Computed values

| Compound | Symmetry | Case | Functional | Remark | Result |
|---|---|---|---|---|---|
| U3Si2Ge2 | I4/mmm | - | optB88-vdW | - | DOS within ~0.2 eV of EF 1.523 states/eV per atom |
| PbCu2GeO4 | I222 | - | PBEsol | - | electron effective mass m* 1.17 m_e |
| potassium gallium lead sulfide (KGaPbS4) | I-4, No. 82 | fixed KGaSnS4 cell | DD-r2SCANH | - | computed energy band gap 3.18 eV |
| Zr-Co compound ZrCo5 | F-43m, No. 216 | - | LAK | doubtful: it includes the strain energy of another functional's geometry | formation energy from the elements -0.09 eV/atom |